DFT results

InBAs2 (space group R3m, rhombohedral), lattice parameters set to InBP2 values by r2SCAN meta-GGA -> mean nearest-neighbor separation 2.152 Å, mean first-shell distance at the As site 2.140 Å
ZnCu2 (space group I4/mmm, tetragonal), lattice parameters set to MgCu2 values by GGA-PBE -> density of states within about 0.2 eV of the Fermi energy 0.310 states/eV per atom
Na3As-type Rb3Sb, uniaxial [1-100] strain of -4.5% by DFT-LDA -> calculated energy band gap 0.0 eV [experiment: Rb3Sb (cubic, Li3Bi type, Fm-3m): band gap 1.0 eV (p-type)]
MoWS4 (space group P-6m2, hexagonal) by rVV10 -> E_f -0.9 eV/atom
Ba2TiRuO6 (space group P4/mmm, tetragonal), under biaxial strain of +1.5% in the (100) plane by HSE06 hybrid DFT -> calculated energy band gap 0.0 eV
PbTiO4 (space group Cmmm, orthorhombic), under biaxial strain of +1.2% in the (001) plane by GGA-PBE -> calculated direct band gap 0.719 eV
Bi4TeSe3 (space group R-3m, rhombohedral) by GFN1-xTB (tight binding) (remark: without LO-TO splitting) -> highest phonon wavenumber at q = 0 (without LO–TO splitting) 167 cm^-1
ZrSnSe2Te2, sheet, +4.8% uniaxial strain along the shortest lattice vector, other dimensions fixed by GGA-PBE -> WF 5.4 eV
YSc4N5 (space group I4/mmm) by HSE06 hybrid DFT -> calculated energy band gap 0.9 eV
Y2PICl2 (space group Pmmm) by rSCAN -> density of states within about 0.2 eV of the Fermi energy 0.195 states/eV per atom
In3P2As (space group P3m1, trigonal) by GW (G0W0 from PBE) -> calculated direct band gap 0.655 eV
ScYN2 (space group P3m1, trigonal) by GGA-PBEsol -> calculated energy band gap 1.2 eV
YCuSe2 (space group P21/c), +3% biaxial strain in the (100) plane, other dimensions held by GGA-PBEsol -> harmonic average of the effective mass of holes over crystal directions 0.275 m_e, strain-induced change in total energy 19.00 meV per atom, mean in-plane stress (negative in compression) 4.746 GPa
LiHfZr2 (space group Pmm2, orthorhombic), at 1.5 gigapascals by GGA-PBE -> calculated energy band gap 0.0 eV
tetragonal PdO (space group P4_2/mmc, tetragonal) by GGA-PBE -> Hill-averaged shear modulus GH 35.17 GPa, modulus of elasticity (Hill average) 98.23 GPa, elastic tensor component C11 208.0 GPa, elastic tensor component C12 91.55 GPa, elastic tensor component C13 145.3 GPa, elastic tensor component C33 316.7 GPa
Ca3VO4 (space group Pm-3m) by GGA-PBE (remark: doubtful) -> electron effective mass 1.40 m_e